Crystal, Case, Theory, Remark, Result
"hydroxylated α-cristobalite SiO₂(101) (single silanols, 4.9 OH/nm²)", "C atom (in a molecule with no bond to the surface; bonded to 3 H and C; C-C 1.52 Å) of intact adsorbed Hf(NEtMe)4, coverage 0.61 × 10¹⁴ cm⁻²", r2SCAN+rVV10, "at best metastable, as a reacted form is lower", internuclear distance of the carbon-hydrogen bond 1.09 Å; z coordinate relative to the highest non-hydrogen atom of the slab without adsorbate 5.6 Å
pristine W(110), "reaction triazole → C2H2N3* + H* (by N-H scission; triazole = 1,2,4-triazole), surface cell area 1.13 nm²", r2SCAN+rVV10, -, transition-state Bader charge of the reacting H atom 0.06 e
clean m-ZrO₂(-111), "surface Zr atom (bonded to 6 O, and to Br of the adsorbate; 1.3 Å below the adsorbate-free surface's top heavy atom) beside reacted HBr (split into Br (on Zr) and H (on O)), coverage 0.75 × 10¹⁴ cm⁻²", HSE06 ΔSCF on r2SCAN+rVV10 geometries, "its lab check passed, but had no case like this; other products may be lower; less sure for a transition metal in a compound", Zr 3d5/2 core-level shift with respect to the substrate line 0.02 eV
pristine Cu(111), "reaction C3H7Cl2Si* + H2O → C3H8Cl2Si + OH* at a full inhibitor layer of trichloro(propyl)silane (bound by Si(nPr)Cl3 → SiC3H7Cl2* + Cl*; 2.0 per nm²), surface cell area 1.48 nm²", optB88-vdW//r2SCAN+rVV10, r2SCAN+rVV10 missed its lab check on layers' densities and losses, E_TS − E(separated reactants) 0.87 eV; ΔE_r for forming the adsorbed products from the non-interacting reactants 0.00 eV; reaction energy from the separated reactants to the separated products 0.91 eV; by-product desorption energy 0.91 eV